Computed values

Formula	Case	Functional	Remark	Result
amorphous gallium zinc oxide with an atomic Ga:Zn ratio of 1:1	Ga atom (neighbours O at 1.84, 1.85 and 1.93 Å; H at 1.71 Å; nearest metal Ga at 2.86 Å; 1.71 Å from the defect) at an O vacancy holding two H (charge +2; as one H on metal and a hydroxyl; the missing O was bonded to 2 Ga and 1 Zn; nearest metals Ga at 1.9 Å, Ga at 1.9 Å, Ga at 3.5 Å, Zn at 3.8 Å and Ga at 3.8 Å)	LAK on r2SCAN geometries	such values missed their lab check; a learned potential made the glass; includes a lasting rearrangement of the glass	⁷¹Ga NMR quadrupolar coupling parameter C_Q -21.7 MHz; electric field gradient asymmetry parameter 0.63
amorphous Ga-Zn oxide (Ga:Zn = 5:1)	Ga atom (bonded to 4 O at 1.82 to 1.88 Å) (the higher in coupling of 2 such), defect-free, quenched sample 5	LAK on r2SCAN geometries	such values missed their lab check; a learned potential made the glass	⁷¹Ga NMR quadrupolar coupling parameter C_Q 9.9 MHz
amorphous indium gallium oxide with an atomic In:Ga ratio of 1:5	Ga atom (bonded to 4 O; 3.00 Å from the defect) at interstitial H (charge -1; as H on metal; nearest metals Ga at 1.5 Å, Ga at 3.0 Å, Ga at 3.0 Å, Ga at 3.2 Å and Ga at 3.3 Å)	HSE06 on r2SCAN geometries	such values missed their lab check; a learned potential made the glass; usually not the lowest form at this charge; the sign means little, as η is near 1	⁷¹Ga NMR quadrupolar coupling parameter C_Q 15.2 MHz
non-crystalline Ga2O3	Ga atom (bonded to 4 O at 1.82 to 1.99 Å), defect-free, quenched sample 5	r2SCAN with semicore states	such values missed their lab check; a learned potential made the glass	⁷¹Ga NMR quadrupolar coupling parameter C_Q 22.9 MHz
amorphous multicomponent oxide with In, Ga and Zn cations in a mole ratio of 1:4:1	Ga atom (bonded to 6 O; 3.74 Å from the defect) at an O vacancy (charge +2; the missing O was bonded to 1 In, 2 Ga and 1 Zn; nearest metals In at 2.4 Å, Ga at 2.5 Å, Zn at 2.7 Å, Ga at 2.8 Å and Zn at 3.2 Å)	DFT-r2SCAN	such values missed their lab check; a learned potential made the glass; includes a lasting rearrangement of the glass	⁷¹Ga NMR quadrupolar coupling parameter C_Q -16.7 MHz; electric field gradient asymmetry parameter 0.56
amorphous gallium zinc oxide with an atomic Ga:Zn ratio of 2:1	Ga atom (bonded to 5 O; to 4 O without the defect; 3.94 Å from the defect) at interstitial H (charge +1; as a hydroxyl; nearest metals Ga at 2.4 Å, Zn at 2.4 Å, Ga at 2.6 Å, Ga at 3.1 Å and Ga at 3.3 Å)	DFT-r2SCAN	such values missed their lab check; a learned potential made the glass	⁷¹Ga NMR quadrupolar coupling parameter C_Q -18.4 MHz; electric field gradient asymmetry parameter 0.64
amorphous indium gallium oxide with an atomic In:Ga ratio of 1:2	Ga atom (bonded to 4 O; to 5 O without the defect; 2.33 Å from the defect) at an O vacancy with two H 3.5 and 4.1 Å away (charge 0; as two H on metals; the missing O was bonded to 1 In and 2 Ga; the metals nearest to the vacant site are Ga at 2.0 Å, In at 2.0 Å, Ga at 2.3 Å, In at 3.0 Å and In at 3.5 Å)	LAK on r2SCAN geometries	such values missed their lab check; a learned potential made the glass	⁷¹Ga NMR quadrupolar coupling parameter C_Q 27.2 MHz
amorphous In-Ga-Zn oxide (In:Ga:Zn = 2:3:1)	Ga atom (bonded to 4 O; 4.00 Å from the defect) at an O vacancy holding one H (charge +1; as H on metal; the missing O was bonded to 2 In and 2 Ga; nearest metals Ga at 1.9 Å, Ga at 2.2 Å, In at 2.4 Å, In at 2.4 Å and Zn at 3.5 Å)	DFT-r2SCAN	such values missed their lab check; a learned potential made the glass	⁷¹Ga NMR quadrupolar coupling parameter C_Q 16.9 MHz; electric field gradient asymmetry parameter 0.71